Computed values

| Formula | Functional | net spin moment [Bohr magnetons per atom] |
|---|---|---|
| cubic zinc telluride | r²SCAN | 0.0 |